Computed values

Within DD-PBE0, MgGeAs2 (I-42d, No. 122) (pressure: 1 GPa) is found to have a calculated band gap of 1.28 eV.
Within HSE, AlIn3GaN5 (R3m, No. 160) is found to have a volume of 13.6 Å³/atom.
Within PBEsol+D3(BJ), tetragonal CdCu2GeSe4 ((001) biaxial strain, ε = -2%) is found to have a volume of 21.7 Å³/atom.
CdZn5S5Se (P3m1) was studied in HSE, where its calculated smallest direct gap equals 2.582 eV and its hole mass (harmonic mean over directions) equals 0.460 m_e.
Within DSH, KLi2IrH6 (P-3m1) is found to have a calculated band gap of 5.25 eV.
FeCo6Ga3 (P21/m) (-3% uniaxial strain along [100]) was studied in r²SCAN, where its net magnetic moment equals 1.12 μB/atom.
WMoPd4 (P4/mmm) was studied in SG4, where its volume equals 14.7 Å³/atom.
Within HISS, Ru6Mn3CrNb2 (C2/m, No. 12) is found to have a net magnetic moment of 1.15 μB/atom.
C6H8I4Hg2N2 (P-1, No. 2) was studied in HSE06+D3(BJ), where its calculated smallest direct gap equals 3.381 eV, its shear modulus (Hill average) equals 4.76 GPa, its Young's modulus (Hill average) equals 12.35 GPa and its Poisson's ratio (Hill average) equals 0.297.
Na5PO4Te (P4/nmm, No. 129) (lattice fixed to that of Ag5PO4Te) was studied in r2SCAN+D4, where its calculated smallest direct gap equals 3.970 eV.
γ-Ni ((110) biaxial strain, ε = +0.5%) was studied in GGA-PBEsol, where its orbital moment of the most magnetic element equals 0.045 μB, its energy relative to the unstrained cell equals 0.638 meV/atom and its mean in-plane stress, positive in tension equals 2.108 GPa.
NiB4 (R-3m) (+1.6% biaxial strain in the (0001) plane) was studied in PET-OMat-S (machine-learned potential), where its energy relative to the unstrained cell equals 4.813 meV/atom and its mean in-plane stress, positive in tension equals 6.620 GPa.
Within GGA-PBEsol, Zr2BN (Cmcm, No. 63) is found to have a formation energy of -1.38 eV/atom.
Pt4Zr2HfAs4 (Pm, No. 6) was studied in GGA-PBEsol, where its formation energy equals -0.85 eV/atom.
Within SevenNet-l3i5 (machine-learned potential), LaFe2CoC (P4/mmm) is found to have a lowest optical phonon at the zone centre (negative if imaginary) of -83.89 cm⁻¹.
AgSr5 (P4/mmm, No. 123) (+2% biaxial (100) strain at constant perpendicular cell length) was studied in HISS, where its calculated band gap equals 0.00 eV.
Within MACE-MPA-0 (machine-learned potential), Co2Fe5 (C2/m, No. 12) is found to have a shear modulus (Hill average) of 97.26 GPa, a Young's modulus (Hill average) of 252.8 GPa, a Poisson's ratio (Hill average) of 0.300, a longitudinal speed of sound in a polycrystal of 6.514 km/s, a transverse speed of sound in a polycrystal of 3.484 km/s and an elastic Debye temperature of 509.5 K.
Within r2SCAN+rVV10, SnVW2Se8 (P3m1, No. 156) (remark: doubtful: it includes the strain energy of another functional's geometry) is found to have a formation energy of -0.41 eV/atom.
Within GGA-PBEsol, Zr4N5 (I4/m) (-0.8% biaxial strain in the (001) plane) is found to have a volume of 12.6 Å³/atom.
chalcopyrite CdGeAs2 was studied in r²SCAN, where its bulk modulus equals 61 GPa. When it is measured, the bulk modulus is 69.7 GPa.
tetragonal Ni2BaAs2 (I4/mmm, No. 139) was studied in GGA-PBEsol, where its volume equals 19.3 Å³/atom.
BiSbO4 (Cmmm, No. 65) was studied in SCAN, where its median energy of the optical transitions equals 6.280 eV.
Within HSE, hexagonal WSi2 is found to have a calculated band gap of 0.41 eV. Measurements on WSi2 (hexagonal, P6222) find a band gap of 0.4 eV (film, thermal gap from intrinsic region above 800 K, metastable phase, sheet resistivity vs temperature).
Within PET-MAD-S 1.6 (machine-learned potential), GaSc5N6 (C2/m, No. 12) ((001) biaxial strain, ε = +2%) is found to have a volume of 11.4 Å³/atom.
PbFe7 (I4/mmm, No. 139) was studied in LDA, where its density of states within about 0.2 eV of the Fermi level equals 0.802 states/eV per atom, its spin polarisation near the Fermi level equals -15.41 % and its largest spin moment on one atom equals 2.489 μB.
K3SF (Pm-3m, No. 221) was studied in PBEsol+D3(BJ), where its hole mass (harmonic mean over directions) equals 0.917 m_e, its shear modulus (Hill average) equals 18.14 GPa, its Young's modulus (Hill average) equals 45.54 GPa, its elastic constant C11 equals 74.78 GPa and its elastic constant C12 equals 9.13 GPa.
Within r²SCAN, NiPt2Rh3 (P3m1, No. 156) (remark: not the ground state) is found to have a formation energy of 0.04 eV/atom.
Within PBE0-1/3, TiZr2S6 (P-31m, No. 162) (ordering with P-31m symmetry, 33% of pairs unlike) (remark: doubtful: it includes the strain energy of another functional's geometry) is found to have an energy relative to the P-31m order with 67% unlike pairs of 4.672 meV/atom.
ZnSnHfN (Cmcm, No. 63) was studied in HISS, where its density of states within about 0.2 eV of the Fermi level equals 0.231 states/eV per atom.
Within optB86b-vdW, Ni3Pt3GeSi5 (P4mm, No. 99) is found to have a volume of 13.6 Å³/atom.
TaTi5Co2 (P-4m2) was studied in r²SCAN, where its calculated band gap equals 0.00 eV.
Within HSE06+D3, C2H3P (Cmc21) (at 4.5 GPa) is found to have a lattice constant a of 5.550 Å, a lattice constant b of 4.953 Å, a density of 1.578 g/cm³, a mean distance to the nearest neighbour of 1.223 Å, a shortest distance from P to its first shell of neighbours of 1.535 Å and a longest distance from P to its first shell of neighbours of 1.535 Å.